{"compound": "trigonal K2PtC6N6", "space_group": "P-31m", "method": "AM05", "reciprocal of the direction-averaged inverse hole effective mass [mₑ]": 4.572}